Relaxed structures from a DFT study of C on O's site next to Cl on O's site in ZrO2 (P21/c)

They can include metastable forms and reference structures, such as a clean host or a free molecule. Learned potentials proposed many of the starting structures, and made any amorphous part.

A periodic cell (CClO94Zr48, charge +3), relaxed in HSE06:
144
Lattice="-4.2653 -10.3944 -5.2491 4.2653 -10.3944 5.2491 -11.1837 5.1972 5.2491" pbc="T T T"
Zr -3.363 -10.139 -3.726
O -4.932 -8.934 -2.747
O -4.489 -11.71 -2.504
O -4.196 -6.296 -2.3
O -7.762 -9.531 -1.879
O -2.631 -14.711 -1.844
O -2.589 -9.402 -1.845
Zr -6.084 -10.645 -1.544
Zr -6.076 -5.464 -1.456
C -3.394 -5.357 -1.465
Zr -3.808 -13.208 -1.073
Zr -8.974 -8.039 -1.104
Zr -3.894 -8.087 -1.031
O -2.1 -17.359 -0.881
O -7.239 -12.111 -0.82
O -2.114 -12.075 -0.788
O -7.262 -6.958 -0.787
O -12.418 -6.866 -0.775
O -2.521 -6.27 -0.806
O -0.223 -14.309 -0.161
O -0.189 -19.488 -0.148
O -5.358 -14.358 -0.104
O -5.381 -9.199 -0.123
O -10.56 -9.118 -0.117
O -0.269 -9.132 -0.101
O -0.187 -3.979 -0.095
O -10.552 -3.921 -0.124
O -5.628 -3.974 -0.006
O -4.918 -11.691 0.124
O -10.075 -6.457 0.118
O 0.046 -6.507 0.055
O -5.002 -6.566 0.19
O -3.005 -8.666 0.726
O -3.083 -3.502 0.715
O -3.025 -13.914 0.788
O -8.223 -8.723 0.783
O -13.342 -3.463 0.787
O -8.28 -3.45 0.844
Zr -1.42 -18.03 0.981
Zr -6.48 -12.782 1.102
Zr -1.337 -12.766 1.082
Zr -11.649 -7.565 1.104
Zr -11.616 -2.38 1.088
Zr -6.556 -7.59 1.15
Zr -1.305 -7.623 1.211
Zr -1.32 -2.453 1.163
Zr -6.56 -2.39 1.17
Zr 0.92 -15.375 1.389
Zr -4.217 -15.393 1.541
Zr -9.411 -10.192 1.531
Zr -4.256 -10.202 1.536
Zr 0.93 -10.209 1.509
Zr -9.423 -4.983 1.537
Zr -4.247 -5.038 1.538
Zr 0.905 -4.983 1.522
Zr -4.289 0.162 1.518
O -2.531 -0.925 1.726
O -7.694 -11.306 1.839
O -2.551 -11.287 1.822
O -12.875 -6.059 1.836
O -7.708 -6.073 1.838
O -7.706 -0.86 1.848
O -2.423 -16.522 1.865
O -2.555 -6.153 1.883
O -5.792 -14.263 2.5
O -0.689 -14.298 2.465
O -10.976 -9.052 2.498
O -5.817 -9.068 2.506
O -0.648 -9.062 2.531
O -5.82 -3.872 2.546
O -0.683 -3.854 2.514
O -10.983 -3.85 2.517
O -5.829 1.319 2.509
O -5.341 -16.938 2.744
O -10.532 -11.72 2.738
O -5.347 -11.722 2.741
O -10.541 -6.524 2.743
O -0.202 -6.536 2.744
O -5.377 -1.334 2.746
O -0.26 -11.789 2.753
O -5.371 -6.528 2.763
O -10.507 -1.328 2.758
O -8.625 -14.676 3.398
O -3.492 -14.731 3.435
O -8.661 -9.519 3.439
O -3.469 -9.476 3.378
O -3.473 -4.299 3.379
O -8.664 0.915 3.431
O 1.638 -9.663 3.481
O -8.677 -4.337 3.471
Zr -11.968 -0.177 3.644
Zr -6.916 -15.805 3.721
Cl 2.391 -12.717 3.748
Zr -1.808 -10.652 3.726
Zr -12.092 -10.589 3.69
Zr -6.92 -10.591 3.716
Zr -12.096 -5.401 3.724
Zr -6.932 -5.404 3.74
Zr -6.949 -0.198 3.736
Zr -1.788 -5.427 3.751
Zr -9.78 -13.168 4.14
Zr 0.433 -8.055 4.145
Zr -9.835 -7.992 4.126
Zr -4.681 -8.003 4.145
Zr -4.7 -2.827 4.142
Zr 0.099 -13.424 4.196
Zr -4.7 -13.216 4.153
Zr -9.852 -2.837 4.165
Zr -9.82 2.414 4.162
O -8.091 -6.96 4.412
O -8.155 -1.707 4.447
O -8.125 -12.066 4.473
O -2.996 -12.115 4.471
O -2.964 -6.899 4.48
O -1.119 -9.193 5.139
O -6.257 -9.103 5.127
O -6.271 -3.917 5.145
O -11.101 3.971 5.344
O -0.673 -11.759 5.368
O -10.99 -11.655 5.374
O -5.8 -11.639 5.363
O -10.94 -6.456 5.364
O -0.609 -6.506 5.376
O -5.774 -6.445 5.352
O -5.813 -1.257 5.357
O -3.922 -8.686 6.031
O 1.196 -8.726 6.004
O -3.907 -3.506 6.003
O -9.101 -8.62 6.112
O -9.173 -3.385 6.108
O -9.12 1.76 6.068
Zr -7.349 -7.537 6.317
Zr -7.384 -2.358 6.318
Zr -2.207 -7.587 6.359
Zr -5.083 -4.982 6.747
Zr -5.116 -10.149 6.751
O -8.419 -5.86 6.871
O -8.564 -0.835 7.028
O -8.532 -11.228 7.069
O -3.397 -6.092 7.083
O -6.703 -9.06 7.746
O -6.67 -3.825 7.746
O -6.193 -6.506 7.969
Zr -7.677 -5.231 8.853

A periodic cell (CClO94Zr48, charge -1), relaxed in HSE06:
144
Lattice="-4.2653 -10.3944 -5.2491 4.2653 -10.3944 5.2491 -11.1837 5.1972 5.2491" pbc="T T T"
Zr -3.346 -10.216 -3.711
O -4.928 -9.085 -2.765
O -4.524 -11.723 -2.473
O -4.475 -6.554 -2.5
O -2.569 -14.65 -1.873
O -7.765 -9.501 -1.855
O -2.594 -9.467 -1.862
O -2.63 -4.322 -1.839
Zr -6.09 -10.59 -1.523
Zr -6.053 -5.435 -1.522
Zr -3.791 -13.186 -1.114
Zr -3.825 -8.04 -1.103
Zr -9.046 -7.925 -1.053
O -2.104 -17.288 -0.795
O -7.269 -12.076 -0.776
O -7.232 -6.914 -0.803
O -2.131 -6.921 -0.763
O -2.141 -12.025 -0.688
Cl -12.921 -6.227 -0.573
O -5.339 -14.316 -0.166
O -0.197 -19.55 -0.14
O -0.231 -14.325 -0.113
O -10.565 -9.204 -0.071
O -5.374 -9.134 -0.123
O -0.219 -9.121 -0.112
O -0.332 -3.994 -0.131
O -5.409 -3.942 -0.116
C -10.19 -6.454 0.033
O -4.933 -11.659 0.143
O -4.918 -6.475 0.126
O 0.059 -1.32 0.17
O -3.003 -13.896 0.751
O -8.173 -8.741 0.772
O -3.028 -8.732 0.775
O -13.311 -3.542 0.76
O -8.173 -3.494 0.77
O -3.085 -3.524 0.764
Zr -1.319 -17.994 1.088
Zr -6.485 -12.76 1.077
Zr -1.339 -12.755 1.122
Zr -6.513 -7.579 1.092
Zr -1.338 -7.582 1.102
Zr -11.621 -2.38 1.088
Zr -6.498 -2.37 1.119
Zr -1.421 -2.387 1.138
Zr -11.575 -7.586 1.184
Zr -4.177 -15.378 1.455
Zr 0.884 -15.382 1.528
Zr -9.385 -10.188 1.521
Zr -4.248 -10.171 1.538
Zr 0.9 -10.168 1.526
Zr -9.434 -5.011 1.46
Zr -4.271 -4.993 1.522
Zr 0.919 -4.98 1.514
Zr -4.267 0.254 1.561
O -2.492 -16.483 1.805
O -7.686 -6.1 1.845
O -2.557 -6.119 1.839
O -2.598 -0.916 1.849
O -7.707 -11.342 1.863
O -2.572 -11.319 1.899
O -7.719 -0.896 1.865
O -12.936 -6.236 2.041
O -5.701 -14.21 2.432
O -0.673 -14.259 2.507
O -10.935 -9.087 2.544
O -5.812 -9.05 2.502
O -0.673 -9.056 2.513
O -10.986 -3.887 2.483
O -5.819 -3.857 2.513
O -0.652 -3.867 2.482
O -5.864 1.368 2.527
O -5.263 -16.891 2.607
O -10.518 -11.744 2.749
O -0.209 -6.53 2.727
O -10.52 -1.353 2.738
O -5.363 -11.7 2.758
O -0.226 -11.717 2.759
O -10.515 -6.541 2.803
O -5.362 -6.519 2.753
O -5.39 -1.315 2.761
O -8.489 -14.428 3.225
O -3.456 -14.682 3.386
O -8.607 -9.469 3.393
O -3.47 -9.454 3.407
O 1.658 -9.491 3.411
O -8.632 -4.291 3.434
O -3.457 -4.261 3.352
O -8.647 0.99 3.385
Zr -6.687 -15.657 3.621
Zr -12.073 -10.619 3.729
Zr -6.926 -10.604 3.736
Zr -1.77 -10.589 3.741
Zr -6.95 -5.409 3.723
Zr -1.775 -5.401 3.697
Zr -12.142 -0.295 3.708
Zr -6.942 -0.208 3.745
Zr -12.085 -5.425 3.751
Zr -9.8 -13.221 4.137
Zr -4.622 -13.166 4.14
Zr 0.425 -13.226 4.148
Zr 0.458 -8.003 4.149
Zr -9.834 -2.834 4.137
Zr -4.693 -2.825 4.135
Zr -10.066 2.226 4.125
Zr -9.834 -8.032 4.167
Zr -4.692 -7.994 4.15
O 2.101 -12.109 4.448
O -8.167 -12.006 4.523
O -2.981 -12.037 4.503
O -8.144 -6.888 4.478
O -3.01 -6.836 4.491
O -8.153 -1.671 4.483
O -6.23 -14.169 5.069
O -6.262 -9.096 5.127
O -1.112 -9.105 5.142
O -6.251 -3.924 5.133
O -0.642 -6.451 5.309
O -10.962 -11.661 5.371
O -5.79 -11.606 5.37
O -0.664 -11.65 5.387
O -10.957 -6.463 5.396
O -5.805 -6.449 5.381
O -10.961 -1.277 5.362
O -5.791 -1.303 5.381
O -3.854 -3.589 5.924
O -9.11 1.665 5.925
O -9.076 -8.719 6.038
O -3.917 -8.702 6.012
O 1.23 -8.697 6.024
O -9.074 -3.497 6.042
Zr -7.386 -7.565 6.336
Zr -2.22 -7.552 6.34
Zr -7.368 -2.39 6.355
Zr -5.125 -10.158 6.759
Zr -5.094 -4.949 6.776
O -8.623 -11.346 7.11
O -8.612 -6.101 7.084
O -8.574 -0.906 7.098
O -3.448 -6.159 7.183
O -6.767 -9.127 7.733
O -6.686 -3.906 7.749
O -6.33 -6.601 7.993
Zr -7.857 -5.439 8.985

A periodic cell (CClO94Zr48, charge -2, net moment 1 μB), relaxed in HSE06:
144
Lattice="-4.2653 -10.3944 -5.2491 4.2653 -10.3944 5.2491 -11.1837 5.1972 5.2491" pbc="T T T"
Zr -3.374 -10.201 -3.733
O -4.946 -9.059 -2.75
O -4.494 -11.724 -2.505
O -4.477 -6.543 -2.502
O -2.603 -14.703 -1.833
O -7.781 -9.524 -1.813
O -2.629 -9.524 -1.837
O -2.655 -4.331 -1.81
Zr -6.086 -10.577 -1.537
Zr -6.05 -5.421 -1.524
Zr -3.812 -13.199 -1.106
Zr -3.811 -8.023 -1.098
Zr -9.052 -7.905 -1.043
O -2.086 -17.315 -0.817
O -7.231 -12.125 -0.817
O -2.096 -12.099 -0.804
O -2.09 -6.956 -0.794
O -7.213 -6.928 -0.823
O -0.235 -19.539 -0.125
O -5.377 -14.318 -0.114
O -0.244 -14.337 -0.117
O -10.556 -9.218 -0.077
O -5.373 -9.127 -0.118
O -0.238 -9.148 -0.123
O -5.398 -3.939 -0.118
O -0.534 -4.006 0.01
O -4.915 -11.645 0.12
O -4.905 -6.456 0.124
C -10.153 -6.409 0.072
O -3.042 -13.857 0.778
O -8.196 -8.692 0.808
O -3.055 -8.679 0.813
O -13.36 -3.493 0.796
O -8.177 -3.457 0.788
O -3.144 -3.419 0.86
Zr -1.332 -17.979 1.092
Zr -1.337 -12.763 1.101
Zr -6.485 -12.744 1.079
Zr -11.577 -7.595 1.14
Zr -6.505 -7.57 1.089
Zr -1.339 -7.567 1.093
Zr -11.638 -2.377 1.09
Zr -6.466 -2.377 1.106
Zr -1.375 -2.375 1.134
Zr -4.211 -15.372 1.485
Zr 0.89 -15.376 1.538
Zr -9.392 -10.185 1.516
Zr -4.251 -10.169 1.533
Zr 0.89 -10.175 1.524
Zr -9.429 -4.99 1.475
Zr -4.261 -4.98 1.539
Zr 0.888 -4.991 1.532
Zr -4.269 0.256 1.568
O -2.493 -16.446 1.787
O -7.658 -11.253 1.816
O -2.531 -11.27 1.83
O -12.875 -6.122 1.788
O -7.654 -6.063 1.824
O -2.528 -6.052 1.811
O -7.656 -0.858 1.773
O -2.556 -0.851 1.821
O -5.732 -14.176 2.481
O -0.686 -14.245 2.504
O -10.95 -9.076 2.531
O -0.68 -9.054 2.509
O -5.816 -9.044 2.504
O -11.006 -3.888 2.489
O -5.826 -3.857 2.523
O -5.852 1.364 2.519
O -5.281 -16.883 2.634
O -0.677 -3.854 2.558
O -10.503 -11.744 2.746
O -5.347 -11.691 2.743
O -5.348 -6.53 2.748
O -0.215 -6.538 2.73
O -10.521 -1.39 2.707
O -0.213 -11.724 2.754
O -10.537 -6.551 2.799
O -5.371 -1.333 2.756
O -3.481 -14.7 3.409
O -8.642 -9.511 3.43
O -3.508 -9.526 3.449
O 1.639 -9.52 3.434
O -8.646 -14.772 3.463
O -8.664 -4.346 3.475
O -3.518 -4.338 3.468
O -8.793 0.658 3.451
Zr -6.722 -15.616 3.669
Zr -12.073 -10.623 3.718
Zr -6.924 -10.595 3.727
Zr -1.76 -10.586 3.732
Zr -12.086 -5.418 3.707
Zr -6.945 -5.412 3.719
Zr -1.783 -5.408 3.725
Zr -12.083 -0.254 3.714
Zr -6.977 -0.224 3.725
Cl -8.01 3.118 3.862
Zr 0.456 -8.008 4.149
Zr -9.841 -2.838 4.142
Zr -9.826 -13.239 4.15
Zr -4.625 -13.151 4.151
Zr 0.448 -13.215 4.161
Zr -9.847 -8.026 4.164
Zr -4.69 -8.001 4.15
Zr -4.708 -2.806 4.165
Zr -10.191 2.155 4.172
O -8.129 -12.103 4.434
O -2.931 -12.092 4.442
O 2.17 -12.134 4.439
O -2.938 -6.965 4.396
O -8.127 -6.922 4.446
O -8.089 -1.794 4.433
O -6.237 -14.156 5.095
O -6.265 -9.105 5.119
O -1.119 -9.105 5.139
O -6.255 -3.952 5.146
O -0.623 -6.442 5.316
O -10.953 -11.666 5.364
O -5.794 -11.607 5.353
O -0.648 -11.629 5.376
O -10.962 -6.466 5.383
O -5.788 -6.456 5.363
O -10.928 -1.304 5.365
O -5.797 -1.294 5.378
O -10.992 3.915 5.362
O -9.193 1.691 5.984
O -9.113 -8.678 6.055
O 1.203 -8.656 6.051
O -3.967 -8.618 6.099
O -9.104 -3.477 6.073
O -3.976 -3.401 6.091
Zr -7.382 -7.569 6.332
Zr -2.22 -7.538 6.34
Zr -7.368 -2.4 6.352
Zr -5.126 -10.18 6.776
Zr -5.097 -4.99 6.772
O -3.28 -5.876 6.864
O -8.609 -11.307 7.068
O -8.605 -6.079 7.06
O -8.558 -0.885 7.065
O -6.843 -9.119 7.692
O -6.697 -3.875 7.764
O -6.322 -6.583 7.964
Zr -7.825 -5.43 8.96

A periodic cell (CClO94Zr48, charge +3), relaxed in DD-r2SCAN (20.6% exact exchange):
144
Lattice="-4.2734 -10.3983 -5.2344 4.2734 -10.3983 5.2344 -11.1317 5.1992 5.2344" pbc="T T T"
Zr -3.367 -10.148 -3.717
O -4.936 -8.937 -2.731
O -4.473 -11.713 -2.503
O -4.186 -6.301 -2.298
O -7.76 -9.554 -1.852
O -2.644 -14.741 -1.819
O -2.601 -9.423 -1.825
Zr -6.066 -10.64 -1.538
Zr -6.063 -5.463 -1.451
C -3.365 -5.363 -1.455
Zr -3.797 -13.207 -1.072
Zr -8.953 -8.034 -1.099
Zr -3.888 -8.083 -1.025
O -2.074 -17.387 -0.897
O -7.199 -12.136 -0.837
O -2.09 -12.101 -0.806
O -7.224 -6.983 -0.805
O -12.362 -6.897 -0.797
O -2.497 -6.302 -0.808
O -0.227 -14.316 -0.151
O -0.193 -19.5 -0.139
O -5.346 -14.361 -0.098
O -5.374 -9.199 -0.113
O -10.536 -9.124 -0.109
O -0.275 -9.133 -0.098
O -0.196 -3.982 -0.091
O -10.522 -3.926 -0.119
O -5.608 -3.977 -0.002
O -4.892 -11.688 0.117
O -10.036 -6.457 0.112
O -4.983 -6.565 0.189
O -3.005 -8.654 0.741
O -3.078 -3.479 0.73
O -3.025 -13.896 0.805
O -8.217 -8.695 0.806
O -13.315 -3.441 0.803
O -8.268 -3.424 0.866
Zr -1.404 -18.036 0.985
Zr -6.452 -12.789 1.099
Zr -1.324 -12.775 1.081
Zr -11.608 -7.573 1.101
Zr -11.572 -2.388 1.082
Zr -6.529 -7.597 1.151
Zr -1.295 -7.622 1.202
Zr -1.308 -2.455 1.162
Zr -6.538 -2.393 1.174
Zr 0.931 -15.384 1.386
Zr -4.198 -15.401 1.536
Zr -9.377 -10.2 1.528
Zr -4.236 -10.209 1.531
Zr 0.934 -10.215 1.506
Zr -9.387 -4.991 1.532
Zr -4.228 -5.041 1.532
Zr 0.91 -4.99 1.515
Zr -4.266 0.162 1.515
O -2.497 -0.9 1.705
O -2.394 -16.504 1.843
O -7.642 -11.28 1.812
O -2.515 -11.267 1.798
O -12.81 -6.037 1.809
O -7.658 -6.047 1.813
O -7.652 -0.83 1.821
O -2.524 -6.13 1.862
O -5.769 -14.265 2.5
O -0.675 -14.298 2.474
O -10.939 -9.051 2.499
O -5.793 -9.066 2.506
O -0.642 -9.06 2.528
O -5.799 -3.869 2.544
O -0.675 -3.852 2.514
O -10.945 -3.848 2.515
O -5.806 1.325 2.509
O -5.305 -16.944 2.73
O -0.238 -11.788 2.741
O -10.482 -11.725 2.727
O -5.312 -11.728 2.728
O -10.491 -6.527 2.729
O -0.18 -6.537 2.729
O -10.457 -1.33 2.742
O -5.341 -1.335 2.736
O -5.336 -6.529 2.753
O -3.482 -14.756 3.446
O -8.605 -14.709 3.411
O -3.461 -9.502 3.392
O -3.464 -4.319 3.391
O -8.643 0.885 3.448
O 1.636 -9.686 3.49
O -8.64 -9.549 3.455
O -8.657 -4.365 3.486
Zr -11.915 -0.172 3.631
Zr -6.878 -15.804 3.709
Cl 2.405 -12.73 3.718
Zr -12.039 -10.587 3.681
Zr -6.882 -10.589 3.707
Zr -1.785 -10.645 3.716
Zr -12.042 -5.396 3.713
Zr -6.896 -5.399 3.733
Zr -1.763 -5.421 3.742
Zr -6.911 -0.192 3.728
Zr -9.736 -13.169 4.129
Zr -4.667 -13.214 4.141
Zr -9.789 -7.989 4.114
Zr -4.651 -7.997 4.135
Zr 0.453 -8.049 4.132
Zr -4.669 -2.82 4.132
Zr -9.775 2.42 4.149
Zr 0.112 -13.406 4.191
Zr -9.805 -2.832 4.153
O -8.057 -12.102 4.433
O -2.946 -12.145 4.438
O -8.031 -6.986 4.379
O -2.917 -6.926 4.447
O -8.09 -1.738 4.411
O -1.099 -9.193 5.13
O -6.223 -9.108 5.118
O -6.237 -3.919 5.138
O -5.75 -11.64 5.342
O -10.879 -6.453 5.343
O -5.729 -6.444 5.334
O -11.068 -1.306 5.284
O -5.766 -1.255 5.34
O -11.038 3.969 5.321
O -0.643 -11.756 5.352
O -10.926 -11.658 5.355
O -0.575 -6.501 5.353
O -3.903 -8.66 6.038
O 1.203 -8.701 6.007
O -3.888 -3.477 6.011
O -9.063 -8.602 6.106
O -9.14 -3.361 6.114
O -9.091 1.79 6.074
Zr -2.171 -7.592 6.341
Zr -7.301 -7.544 6.301
Zr -7.337 -2.364 6.303
Zr -5.073 -10.156 6.731
Zr -5.041 -4.986 6.728
O -8.354 -5.843 6.834
O -8.458 -11.212 7.022
O -3.338 -6.067 7.04
O -8.489 -0.806 6.984
O -6.649 -9.058 7.725
O -6.625 -3.821 7.732
O -6.139 -6.508 7.942
Zr -7.622 -5.231 8.834

A periodic cell (CClO94Zr48, charge -1), relaxed in DD-r2SCAN (20.6% exact exchange):
144
Lattice="-4.2734 -10.3983 -5.2344 4.2734 -10.3983 5.2344 -11.1317 5.1992 5.2344" pbc="T T T"
Zr -3.349 -10.228 -3.702
O -4.928 -9.088 -2.755
O -4.512 -11.73 -2.473
O -4.461 -6.56 -2.502
O -2.578 -14.673 -1.853
O -7.765 -9.53 -1.833
O -2.604 -9.489 -1.843
O -2.645 -4.348 -1.816
Zr -6.073 -10.59 -1.521
Zr -6.036 -5.433 -1.521
Zr -3.781 -13.184 -1.113
Zr -3.816 -8.039 -1.102
Zr -9.016 -7.927 -1.058
O -2.08 -17.318 -0.816
O -7.231 -12.103 -0.798
O -7.194 -6.94 -0.824
O -2.106 -6.947 -0.782
O -2.12 -12.048 -0.699
Cl -12.885 -6.224 -0.579
O -5.326 -14.324 -0.165
O -0.198 -19.56 -0.136
O -0.234 -14.333 -0.109
O -10.536 -9.209 -0.07
O -5.361 -9.141 -0.12
O -0.221 -9.126 -0.108
O -0.336 -3.997 -0.126
O -5.399 -3.947 -0.113
C -10.153 -6.456 0.028
O -4.908 -11.663 0.134
O -4.892 -6.477 0.116
O 0.063 -1.321 0.164
O -3.004 -13.879 0.766
O -8.153 -8.73 0.782
O -3.028 -8.714 0.789
O -13.274 -3.536 0.767
O -8.159 -3.476 0.783
O -3.09 -3.501 0.778
Zr -1.305 -18.007 1.081
Zr -6.458 -12.773 1.069
Zr -1.324 -12.764 1.118
Zr -6.484 -7.588 1.087
Zr -1.325 -7.59 1.096
Zr -11.578 -2.385 1.082
Zr -6.471 -2.377 1.113
Zr -1.409 -2.394 1.134
Zr -11.536 -7.592 1.179
Zr -4.153 -15.389 1.445
Zr 0.889 -15.394 1.522
Zr -9.351 -10.198 1.512
Zr -4.228 -10.181 1.53
Zr 0.905 -10.176 1.519
Zr -9.398 -5.019 1.455
Zr -4.251 -5.001 1.513
Zr 0.925 -4.987 1.507
Zr -4.247 0.248 1.551
O -2.455 -16.467 1.776
O -7.664 -11.334 1.841
O -7.639 -6.083 1.821
O -2.522 -6.099 1.809
O -7.672 -0.878 1.839
O -2.562 -0.892 1.82
O -2.538 -11.302 1.874
O -12.883 -6.234 2.031
O -5.67 -14.212 2.422
O -0.665 -14.264 2.503
O -10.896 -9.089 2.539
O -5.789 -9.053 2.497
O -0.663 -9.057 2.508
O -10.948 -3.887 2.479
O -5.797 -3.859 2.509
O -0.642 -3.867 2.476
O -5.84 1.37 2.52
O -5.227 -16.901 2.592
O -10.466 -11.751 2.734
O -5.327 -11.706 2.743
O -0.203 -11.723 2.743
O -5.326 -6.525 2.736
O -0.186 -6.534 2.711
O -10.467 -1.353 2.722
O -5.354 -1.317 2.743
O -10.463 -6.544 2.789
O -8.446 -14.43 3.212
O -3.445 -14.71 3.392
O -8.58 -9.491 3.396
O -3.458 -9.479 3.412
O 1.652 -9.519 3.42
O -8.606 -4.315 3.443
O -3.444 -4.282 3.351
O -8.614 0.981 3.384
Zr -6.647 -15.659 3.607
Zr -12.018 -10.618 3.716
Zr -6.886 -10.604 3.722
Zr -1.745 -10.588 3.728
Zr -12.03 -5.423 3.74
Zr -6.911 -5.407 3.71
Zr -1.751 -5.398 3.682
Zr -12.089 -0.291 3.696
Zr -6.902 -0.203 3.731
Zr -9.753 -13.221 4.124
Zr -4.591 -13.167 4.124
Zr 0.441 -13.226 4.133
Zr -4.661 -7.993 4.135
Zr 0.476 -8.001 4.133
Zr -9.788 -2.829 4.123
Zr -4.662 -2.824 4.118
Zr -10.023 2.233 4.113
Zr -9.787 -8.031 4.152
O 2.134 -12.141 4.409
O -8.084 -6.913 4.445
O -2.931 -12.067 4.468
O -8.113 -12.021 4.5
O -2.966 -6.857 4.457
O -8.096 -1.688 4.451
O -6.195 -14.176 5.054
O -6.228 -9.103 5.116
O -1.091 -9.111 5.128
O -6.218 -3.928 5.122
O -10.899 -11.665 5.349
O -5.74 -11.611 5.345
O -0.609 -6.452 5.286
O -10.897 -1.275 5.338
O -0.629 -11.652 5.364
O -10.892 -6.464 5.373
O -5.757 -6.45 5.357
O -5.743 -1.303 5.357
O -3.825 -3.583 5.908
O -9.067 1.678 5.915
O -9.038 -8.703 6.038
O -3.891 -8.689 6.005
O 1.237 -8.676 6.024
O -9.037 -3.475 6.043
Zr -7.335 -7.573 6.317
Zr -2.183 -7.561 6.319
Zr -7.318 -2.396 6.336
Zr -5.082 -10.166 6.737
Zr -5.053 -4.956 6.755
O -8.539 -6.08 7.041
O -8.555 -11.334 7.075
O -3.398 -6.152 7.15
O -8.503 -0.886 7.058
O -6.723 -9.128 7.716
O -6.639 -3.907 7.733
O -6.27 -6.602 7.962
Zr -7.796 -5.437 8.958

A periodic cell (CClO94Zr48, charge -2, net moment 1 μB), relaxed in DD-r2SCAN (20.6% exact exchange):
144
Lattice="-4.2734 -10.3983 -5.2344 4.2734 -10.3983 5.2344 -11.1317 5.1992 5.2344" pbc="T T T"
Zr -3.38 -10.21 -3.723
O -4.947 -9.06 -2.736
O -4.483 -11.731 -2.501
O -4.464 -6.548 -2.503
O -2.614 -14.729 -1.811
O -7.782 -9.557 -1.784
O -2.642 -9.549 -1.812
O -2.667 -4.356 -1.786
Zr -6.07 -10.578 -1.529
Zr -6.036 -5.418 -1.521
Zr -3.804 -13.199 -1.102
Zr -3.803 -8.02 -1.096
Zr -9.023 -7.909 -1.047
O -2.064 -17.345 -0.836
O -7.192 -12.16 -0.838
O -2.075 -12.126 -0.819
O -7.176 -6.956 -0.843
O -2.067 -6.979 -0.812
O -0.24 -19.547 -0.12
O -5.366 -14.327 -0.108
O -0.249 -14.345 -0.112
O -10.527 -9.225 -0.076
O -0.243 -9.152 -0.117
O -5.361 -9.133 -0.112
O -5.385 -3.945 -0.112
O -0.534 -4.012 0.019
O -4.892 -11.648 0.113
O -4.882 -6.457 0.115
C -10.124 -6.412 0.068
O -3.046 -13.838 0.798
O -8.182 -8.673 0.826
O -3.058 -8.656 0.832
O -13.332 -3.475 0.81
O -8.164 -3.437 0.807
O -3.145 -3.398 0.879
Zr -1.32 -17.991 1.087
Zr -6.461 -12.758 1.076
Zr -1.325 -12.774 1.099
Zr -11.541 -7.601 1.134
Zr -6.479 -7.579 1.086
Zr -1.327 -7.574 1.09
Zr -11.597 -2.384 1.086
Zr -6.44 -2.387 1.102
Zr -1.366 -2.381 1.135
Zr -4.193 -15.384 1.48
Zr 0.894 -15.387 1.532
Zr -9.358 -10.195 1.509
Zr -4.23 -10.179 1.526
Zr 0.894 -10.183 1.519
Zr -9.396 -4.999 1.472
Zr -4.241 -4.989 1.534
Zr 0.893 -4.996 1.528
Zr -4.249 0.248 1.56
O -7.605 -0.835 1.743
O -2.459 -16.429 1.761
O -7.608 -11.232 1.786
O -2.496 -11.249 1.803
O -12.822 -6.111 1.771
O -7.607 -6.043 1.799
O -2.494 -6.031 1.787
O -2.52 -0.826 1.795
O -5.709 -14.18 2.48
O -0.678 -14.249 2.504
O -10.912 -9.077 2.526
O -0.673 -9.054 2.507
O -5.793 -9.046 2.502
O -10.97 -3.888 2.487
O -5.804 -3.859 2.521
O -5.822 1.359 2.513
O -5.251 -16.895 2.622
O -0.669 -3.853 2.558
O -10.453 -11.751 2.73
O -5.313 -11.7 2.728
O -0.192 -11.732 2.74
O -5.313 -6.537 2.731
O -0.194 -6.542 2.716
O -10.473 -1.392 2.692
O -5.336 -1.34 2.741
O -10.49 -6.555 2.784
O -3.473 -14.731 3.419
O -8.62 -9.541 3.44
O 1.632 -9.549 3.444
O -8.622 -14.809 3.473
O -3.5 -9.558 3.46
O -8.644 -4.376 3.489
O -3.51 -4.367 3.481
O -8.762 0.632 3.452
Zr -6.694 -15.621 3.661
Zr -12.02 -10.623 3.706
Zr -6.886 -10.595 3.714
Zr -1.738 -10.587 3.722
Zr -12.035 -5.416 3.698
Zr -6.908 -5.41 3.707
Zr -1.763 -5.407 3.718
Zr -12.029 -0.246 3.704
Zr -6.937 -0.222 3.712
Cl -7.948 3.087 3.79
Zr -9.781 -13.241 4.136
Zr -4.596 -13.153 4.138
Zr 0.464 -13.215 4.148
Zr -9.802 -8.025 4.15
Zr -4.659 -8.002 4.135
Zr 0.472 -8.007 4.136
Zr -9.795 -2.834 4.128
Zr -4.676 -2.805 4.153
Zr -10.14 2.162 4.16
O 2.2 -12.165 4.406
O -8.07 -12.134 4.398
O -2.881 -12.129 4.405
O -8.067 -6.951 4.41
O -2.891 -6.997 4.361
O -8.028 -1.822 4.396
O -6.203 -14.167 5.086
O -6.231 -9.114 5.107
O -1.1 -9.111 5.13
O -6.221 -3.959 5.138
O -10.89 -11.67 5.341
O -5.747 -11.614 5.33
O -5.742 -6.459 5.338
O -0.592 -6.444 5.296
O -10.866 -1.298 5.343
O -10.937 3.921 5.345
O -0.614 -11.633 5.354
O -10.901 -6.466 5.361
O -5.753 -1.293 5.354
O -9.146 1.709 5.975
O -9.079 -8.658 6.057
O -3.944 -8.603 6.094
O 1.209 -8.636 6.054
O -9.07 -3.452 6.076
O -3.96 -3.376 6.098
Zr -7.334 -7.577 6.312
Zr -2.189 -7.548 6.324
Zr -7.319 -2.407 6.334
Zr -5.082 -10.19 6.753
O -3.222 -5.849 6.807
Zr -5.055 -5.003 6.751
O -8.538 -11.289 7.028
O -8.534 -6.057 7.018
O -8.487 -0.862 7.023
O -6.796 -9.118 7.67
O -6.651 -3.874 7.748
O -6.266 -6.582 7.932
Zr -7.764 -5.428 8.935
